Calculated properties

With r2SCAN, we obtain for orthorhombic Zr3Ir2CuGa2Al in Amm2 an elastic stiffness C11 of 201 GPa, an elastic stiffness C12 of 131 GPa, an elastic stiffness C13 of 133 GPa, an elastic stiffness C22 of 268 GPa, an elastic stiffness C23 of 98.6 GPa and an elastic stiffness C33 of 269 GPa.
Calculations on tetragonal Mg7Au2Sn in I4/mmm with r2SCAN yield a volume-normalized absorption cross section of a small nanosphere in water (400–700 nm) of 11 μm²/μm³ and a volume-normalized absorption cross section of a small nanosphere in water (700–1350 nm) of 5.4 μm²/μm³.